Calculated properties

r2SCAN predicts that Ag3ScGeO5 in P-1, no. 2 has an atomic volume of 13.9 Å³/atom. r2SCAN gives Nb5Si3H in I4/mcm, no. 140 an atomic volume of 14.5 Å³/atom. r2SCAN predicts that ZrRh4Ir in Cmmm, no. 65 has an atomic volume of 14.8 Å³/atom. r2SCAN+rVV10 gives MgSnSe in Cmcm, no. 63 a crystal density of 5.25 g/cm³, a ΔE vs. competing phases of 84 meV/atom, a cohesive energy per atom of 3.56 eV/atom and a density of states at the Fermi level of 0.14 per eV per atom. r2SCAN gives Sr2B in P63/mmc, no. 194 a crystal density of 2.68 g/cm³, a cohesive energy per atom of 3.29 eV/atom and a density of states at the Fermi level of 0.80 per eV per atom. r2SCAN gives Al4O5 in P-3, no. 147 a formation energy from the elements of -2.98 eV/atom. PBEsol predicts that the (110) face of LuCr2Ga4 in I4/mmm, no. 139 has a surface energy of 1.57 J/m². r2SCAN predicts that ordered GeSe0.5S0.5 in Pmc21, no. 26 has an electronic dielectric constant of 11.83. r2SCAN gives NbPt3Si in P4/mbm, no. 127 an atomic volume of 15.8 Å³/atom. r2SCAN predicts that CsK2As in Fm-3m has a computed band-gap energy of 1.50 eV. r2SCAN gives Be6SiC4 in R3m a total magnetic moment per atom of 0.00 μB/atom. r2SCAN gives MgTcO3 in R3c, no. 161 an atomic volume of 10.6 Å³/atom. r2SCAN+rVV10 predicts that BiRhRuO6 in C2 has a total magnetic moment per atom of 0.00 μB/atom. r2SCAN gives the (010) face of CaSmAlTiO6 in Pc, no. 7 a surface energy of 1.44 J/m². r2SCAN predicts that the (01-15) face of Ag4TaSb3O12 in R3m, no. 160 (remark: may be polar) has a surface energy of 1.22 J/m². r2SCAN gives SrMn2Ge in P4/nmm, no. 129 an atomic volume of 21.9 Å³/atom.